Simulation summary

1. CoNi$_{5}$ in P4/mmm, #123, +0.8% uniaxial strain along [110]: DFT (PBEsol) mean density of states in a window of roughly ±0.2 eV centred on E$_{F}$ 1.379 states/eV per atom, near-E$_{F}$ spin polarization -75.71 %, largest local magnetic moment (spin contribution) 1.714 μ_B, ΔE vs. the undeformed cell 0.409 meV per atom, uniaxial stress σ (positive in tension) 1.529 GPa
2. Mo$_{2}$VC in P6$_{3}$/mmc, #194, on the lattice of Ti2VC: SCAN+rVV10 mean density of states in a window of roughly ±0.2 eV centred on E$_{F}$ 0.560 states/eV per atom, near-E$_{F}$ spin polarization 23.36 %, largest local magnetic moment (spin contribution) 1.171 μ_B
3. Sc$_{4}$SiSe$_{3}$ in I4/mmm, #139: DFT (PBEsol) mean density of states in a window of roughly ±0.2 eV centred on E$_{F}$ 0.406 states/eV per atom
4. WRhAl in P3112: HISS+SOC mean density of states in a window of roughly ±0.2 eV centred on E$_{F}$ 0.387 states/eV per atom
5. MgLa$_{3}$Y$_{2}$ in P4/mmm, #123: AM05+U mean density of states in a window of roughly ±0.2 eV centred on E$_{F}$ 1.431 states/eV per atom
6. Cu$_{2}$ZrP$_{2}$ in P-3m1, #164, +4.5% uniaxial strain along [0001], other dimensions held: r2SCAN meta-GGA mean density of states in a window of roughly ±0.2 eV centred on E$_{F}$ 0.149 states/eV per atom, ΔE vs. the undeformed cell 21.62 meV per atom, uniaxial stress σ (positive in tension) 9.526 GPa
7. Ta$_{3}$Mo$_{5}$ in P4/mmm, #123: DFT (PBEsol) mean density of states in a window of roughly ±0.2 eV centred on E$_{F}$ 0.473 states/eV per atom, G$_{H}$ 110.7 GPa, Young's modulus E in the Hill approximation 290.1 GPa, elastic modulus C$_{11}$ 451.6 GPa, elastic modulus C$_{12}$ 153.0 GPa, elastic modulus C$_{13}$ 164.7 GPa
8. CuAl$_{3}$ in P2/c, #13: rev-vdW-DF2 mean density of states in a window of roughly ±0.2 eV centred on E$_{F}$ 0.335 states/eV per atom
9. TiRuAuPt in Pmmm, #47: TPSS mean density of states in a window of roughly ±0.2 eV centred on E$_{F}$ 0.684 states/eV per atom, mean Fermi speed 3.254 10⁵ m/s
10. Li$_{3}$Ga in Fm-3m, #225, -3.6% biaxial strain in the (110) plane: MS2 mean density of states in a window of roughly ±0.2 eV centred on E$_{F}$ 0.374 states/eV per atom, mean Fermi speed 8.359 10⁵ m/s, ΔE vs. the undeformed cell 10.48 meV per atom, mean in-plane stress (negative in compression) -3.065 GPa
11. Ta5TiC3 in P3m1: HSE06 hybrid DFT mean density of states in a window of roughly ±0.2 eV centred on E$_{F}$ 0.346 states/eV per atom
12. Ir$_{2}$CuPtAl$_{4}$ in C222, #21: PBEsol+SOC mean density of states in a window of roughly ±0.2 eV centred on E$_{F}$ 0.320 states/eV per atom
13. Ag$_{2}$Cu in P6$_{3}$/mmc, #194: TPSS mean density of states in a window of roughly ±0.2 eV centred on E$_{F}$ 0.276 states/eV per atom
14. Hf$_{5}$S in C2/m, #12: HSE06 hybrid DFT mean density of states in a window of roughly ±0.2 eV centred on E$_{F}$ 0.663 states/eV per atom
15. Zr$_{3}$AlC in Pm-3m, #221, on the lattice of Ti3AlC: DFT (PBEsol) mean density of states in a window of roughly ±0.2 eV centred on E$_{F}$ 0.319 states/eV per atom
16. Sr$_{2}$CaAl$_{3}$ in P4/mmm, #123: DFT-LDA mean density of states in a window of roughly ±0.2 eV centred on E$_{F}$ 0.618 states/eV per atom